crystal; space group; method; largest atomic moment [μB]; magnetisation [T]; lead of parallel spins over the best other order [meV per magnetic atom]
CaNiN2; P4/mmm; r²SCAN; 0.57; 0.00; -33